{"formula": "wolfram (W)", "sg": "Im3̄m, cubic", "case": "P interstitial (Pᵢ)", "xc": "DFT-PBEsol", "remark": "not checked against measurements; may not be converged with the cell's size", "formation energy relative to the most stable P site [eV]": 4.52}